When CaMg7Zn5 in Imm2 is calculated with r2SCAN, the real part of the dielectric function at 633 nm is -25 and the ε″(633 nm) is 22.
When B2 Mo1 V1 in Pmc21, no. 26 is calculated with r2SCAN, the real part of the dielectric function at 633 nm is -1.4 and the ε″(633 nm) is 20.
When Mg1 Pd14 Ti1 in P4/mmm, no. 123 is calculated with r2SCAN, the real part of the dielectric function at 633 nm is -14 and the ε″(633 nm) is 27.
We ran r2SCAN on Sr2Pt2Ga in Immm and found that its real part of the dielectric function at 633 nm is -2.9 and its ε″(633 nm) is 9.0.
We ran r2SCAN on Pd2TiSi in Cmcm and found that its real part of the dielectric function at 633 nm is 0.95 and its ε″(633 nm) is 26.
We ran r2SCAN on Ir1 Ni2 Zn1 in Cmmm, no. 65 and found that its real part of the dielectric function at 633 nm is -12 and its ε″(633 nm) is 21.
We ran r2SCAN on Au1 Nb2 W1 in Cmmm, no. 65 and found that its real part of the dielectric function at 633 nm is -4.6 and its ε″(633 nm) is 28.
When S4 Sc3 Y2 in P-3m1, no. 164 is calculated with r2SCAN, the real part of the dielectric function at 633 nm is -5.7 and the ε″(633 nm) is 6.9.
When Cd3 Pb3 Y2 in Pmmm, no. 47 is calculated with r2SCAN, the real part of the dielectric function at 633 nm is -13 and the ε″(633 nm) is 18.
We ran r2SCAN on CuZn2Ga in Pmmn and found that its real part of the dielectric function at 633 nm is -15 and its ε″(633 nm) is 37.
When Ge7 Sr5 in P-62m, no. 189 is calculated with r2SCAN, the real part of the dielectric function at 633 nm is 10 and the ε″(633 nm) is 9.7.
When Bi2 Pd9 Zr1 in P4/mmm, no. 123 is calculated with r2SCAN, the real part of the dielectric function at 633 nm is -0.06 and the ε″(633 nm) is 33.
When Ca3Cu4 in Cmcm is calculated with r2SCAN, the real part of the dielectric function at 633 nm is -11 and the ε″(633 nm) is 9.6.
When CaTiIr2Ge in I-4m2 is calculated with r2SCAN, the real part of the dielectric function at 633 nm is 11 and the ε″(633 nm) is 13.
When C3 In1 Ta4 in P63/mmc, no. 194 is calculated with r2SCAN, the real part of the dielectric function at 633 nm is 13 and the ε″(633 nm) is 30.
We ran r2SCAN on Au1 Bi2 Pd8 in Imm2, no. 44 and found that its real part of the dielectric function at 633 nm is -7.1 and its ε″(633 nm) is 21.
We ran r2SCAN on As1 Ni6 Sb1 in P4/mmm, no. 123 and found that its real part of the dielectric function at 633 nm is -11 and its ε″(633 nm) is 22.
We ran r2SCAN on Fe1 Mn3 N1 in Pm-3m, no. 221 and found that its real part of the dielectric function at 633 nm is 3.4 and its ε″(633 nm) is 18.
When In4 Sc5 Zr1 in P4/mmm, no. 123 is calculated with r2SCAN, the real part of the dielectric function at 633 nm is 3.2 and the ε″(633 nm) is 16.
We ran r2SCAN on Y3RhPt2Zn3 in P-62m and found that its real part of the dielectric function at 633 nm is -7.9 and its ε″(633 nm) is 13.
We ran r2SCAN on Ir1 Sn6 Sr2 in Amm2, no. 38 and found that its real part of the dielectric function at 633 nm is -1.2 and its ε″(633 nm) is 14.
We ran r2SCAN on Ir1 V5 W2 in I4/mmm, no. 139 and found that its real part of the dielectric function at 633 nm is -4.4 and its ε″(633 nm) is 31.
We ran r2SCAN on Pd8AgZn2 in C2/m and found that its real part of the dielectric function at 633 nm is -9.9 and its ε″(633 nm) is 19.
We ran r2SCAN on Ba5Ge2Si in I4/mcm and found that its real part of the dielectric function at 633 nm is 6.0 and its ε″(633 nm) is 15.